First-principles data

| Compound | Symmetry | Functional | Result |
|---|---|---|---|
| CrFe3 | Cmmm | r²SCAN | bare plasma frequency ωpl 5.16 eV; RMS Fermi velocity 4.35 ×10⁵ m/s; ρ0 × λ 9.32 ×10⁻¹⁶ Ω m²; lowest free-carrier plasma energy 4.29 eV; ωp,max 5.58 eV; ρλ product along the best axis 7.36 ×10⁻¹⁶ Ω m² |
| TiNbMoAl | P4mm | r²SCAN | interband imaginary permittivity ε″ at 3 eV 21; interband imaginary permittivity ε″ at 5 eV 11 |
| monoclinic K8Pd3H8 | No. 12 | r2SCAN + SOC | SOC-induced valence-band spin splitting 0.00 meV; valence-band spin-splitting strength αv 0.00 eV Å; CB spin splitting 0.00 meV; conduction band spin splitting parameter αc 0.00 eV Å |
| orthorhombic La2Te5 | No. 63 | r2SCAN+rVV10 | bare plasma frequency ωpl 5.36 eV; RMS Fermi velocity 14.2 ×10⁵ m/s; ρ0 × λ 24.6 ×10⁻¹⁶ Ω m²; lowest free-carrier plasma energy 0.15 eV; ωp,max 6.60 eV; ρλ product along the best axis 16.3 ×10⁻¹⁶ Ω m² |
| cubic Rb6BaBr8 | No. 225 | r2SCAN+rVV10 | Ba–Br nearest-neighbor distance 3.20 Å; Rb–Br nearest-neighbor distance 3.43 Å |
| cubic K2LiScBr6 | No. 225 | r2SCAN + SOC | spin-orbit splitting energy Δ0 of the valence band 0.28 eV; SOC-induced valence-band spin splitting 0.00 meV; valence-band spin-splitting strength αv 0.00 eV Å; spin-orbit split-off energy of the conduction band 0.029 eV; CB spin splitting 0.00 meV |
| Rb2Sn(PO4)2 | P-3 | r²SCAN | me* (∥ ab) 0.60 m_e; c-axis electron effective mass 0.64 m_e |
| monoclinic FeMoO4 | No. 5 | r2SCAN+U | m*_DOS (electrons) 5.4 m_e; effective density of states at the conduction band edge at 300 K 3.2e+20 per cm³; energy distance to the next-lowest conduction band with the same spin orientation 0.23 eV; effective mass of a hole (m*h) 45 m_e; DOS effective mass m*_DOS (holes) 19 m_e; effective density of states for holes at T = 300 K 2e+21 per cm³ |
| tetragonal BaMg8Al4 | No. 139 | r²SCAN | B0 46 GPa |
| monoclinic SnIrTe | No. 4 | r²SCAN | m*_DOS (electrons) 2.1 m_e; effective density of states at the conduction band edge at 300 K 7.8e+19 per cm³; energy of the next conduction band above the lowest one 0.06 eV; effective mass of a hole (m*h) 0.43 m_e; DOS effective mass m*_DOS (holes) 1.2 m_e; effective density of states for holes at T = 300 K 3.4e+19 per cm³ |
| orthorhombic V4C2P | No. 63 | r²SCAN | optical dielectric constant (real part, 633 nm) -3.0; imaginary part of the dielectric function at 633 nm 21 |
| rhombohedral Ca3Pt7Zn2 | No. 166 | r²SCAN | average volume of calcium atoms by Bader partitioning 13.2 Å^3; average volume of platinum atoms by Bader partitioning 21.9 Å^3; average volume of zinc atoms by Bader partitioning 12.2 Å^3 |
| tetragonal CaMnBi2 | No. 129 | r2SCAN + SOC | orbital moment per Mn atom (M ∥ c) 0.070 μB; local orbital moment on Mn for spin quantisation along the a axis 0.065 μB |
| tetragonal Ti3Fe2Rh | No. 123 | r²SCAN | magnetization M 0.14 μB/atom |
| HfNiRu2B | P4/mmm | r²SCAN | boron 2p occupation number per atom 2.5; occupied B 2p band centre relative to EF -4.78 eV |
| Cs2VI2Br4 | I4/mmm | r2SCAN+U+rVV10 | effective mass of holes in the a–b plane 1.8 m_e; effective mass of holes in the c direction 0.77 m_e |